Calculated properties

When Hf6NbC4N3 (R3m) is calculated with r²SCAN, the density of states within about 0.4 eV of the Fermi level is 0.201 states/eV per atom.
When SnReS3Se (P3m1) is calculated with PBE+D3(BJ), the density of states within about 0.4 eV of the Fermi level is 0.424 states/eV per atom.
When Ni7Al2Ga2 (P-6m2) is calculated with GGA-PBEsol, the density of states within about 0.4 eV of the Fermi level is 0.651 states/eV per atom.
When WCoSi (Pnma) is calculated with GGA-PBE (remark: doubtful: the average over energy may be far from the value at the Fermi level itself, and can even change the other way), the density of states within about 0.4 eV of the Fermi level is 0.715 states/eV per atom.